First-principles data

MgZr3Pt2PdIn2 (space group Cm, monoclinic), Zr_i[0] center, 27-atom supercell
functional: r²SCAN
DOS near EF (about ±0.4 eV): 0.492 states/eV per atom

YLuTa2O8 (space group I-4)
functional: TASK
onset of the high-absorption region (α ≥ 10/μm): 5.879 eV
reflectance at 589 nm: 11.54 %
n(589 nm): 2.029
optical constant k at λ = 589 nm: 0.000
n(193 nm): 2.815
optical constant k at λ = 193 nm: 0.804